a free-standing (010) film of 6 cation layers cut from monoclinic (P21/c) HfO2, with 2 H2O taken up on each face per 26 Å² cell
functional: r²SCAN+rVV10
remark: not checked against measurements; sensitive to the arrangement of H
magnitude of the difference between its faces' vacuum levels: 0.00 eV
change in ionisation energy from the bare film (from the bulk band edge, mean of both faces): -2.31 eV

8-cation-layer α-Al2O3(0001) slab (corundum, R-3c) in vacuum, planes indexed using lattice constants 4.8, 4.8, 13.0 Å, after adsorption of 2 HF on each face of the 20 Å² cell
functional: r²SCAN+rVV10
remark: not checked against measurements; sensitive to the arrangement of H
magnitude of the difference between its faces' vacuum levels: 1.49 eV
change in ionisation energy from the bare film (from the bulk band edge, mean of both faces): -0.16 eV

unsupported w-AlN(11-20) film (P6_3mc, 10 cation layers), 1 HCl adsorbed on each surface per 27 Å² cell
functional: r²SCAN on r²SCAN+rVV10 geometries
remark: not checked against measurements; sensitive to the arrangement of H
magnitude of the difference between its faces' vacuum levels: 0.00 eV

a free-standing (010) film of 6 cation layers cut from monoclinic (P21/c) Hf0.5Zr0.5O2, Hf and Zr in alternate planes, with 3 H2O taken up on each face per 27 Å² cell
functional: r²SCAN+rVV10
remark: not checked against measurements; some molecules are loosely bound and turn easily; sensitive to the arrangement of H
magnitude of the difference between its faces' vacuum levels: 0.07 eV
change in ionisation energy from the bare film (from the bulk band edge, mean of both faces): -2.41 eV

unsupported (-101) nanosheet comprising 8 cationic layers of m-ZrO2 (P21/c), 3 H2O adsorbed on each surface per 35 Å² cell
functional: LDA on r²SCAN+rVV10 geometries
remark: not checked against measurements; sensitive to the arrangement of H
magnitude of the difference between its faces' vacuum levels: 0.00 eV

a free-standing (100) film of 8 cation layers cut from anatase (I41/amd) TiO2, 2×1 cell, with 2 NH3 taken up on each face per 72 Å² cell
functional: LDA on r²SCAN+rVV10 geometries
remark: not checked against measurements; sensitive to the arrangement of H
magnitude of the difference between its faces' vacuum levels: 0.00 eV

β-Ga2O3(-201) slab in vacuum (6 cation layers, bulk space group C2/m), 12.2 × 3.0 × 5.8 Å cell setting, 2×1 lateral supercell, uptake of 4 H2O per 45 Å² of each surface
functional: PBEsol on r²SCAN+rVV10 geometries
remark: not checked against measurements; some molecules are loosely bound and turn easily; sensitive to the arrangement of H
magnitude of the difference between its faces' vacuum levels: 0.01 eV

a free-standing (100) film of 6 cation layers cut from rutile (P42/mnm) SnO2, 2×1 cell, with 2 HF taken up on each face per 30 Å² cell
functional: r²SCAN on r²SCAN+rVV10 geometries
remark: not checked against measurements; sensitive to the arrangement of H
magnitude of the difference between its faces' vacuum levels: 0.00 eV

(110)-cut slab of B1-MgO (Fm-3m) with 10 cationic layers and vacuum on both sides, (2×2) surface cell of 50 Å², 5 H2O adsorbed per side
functional: r²SCAN+rVV10
remark: not checked against measurements; some molecules are loosely bound and turn easily; sensitive to the arrangement of H
magnitude of the difference between its faces' vacuum levels: 0.00 eV
change in ionisation energy from the bare film (from the bulk band edge, mean of both faces): 0.90 eV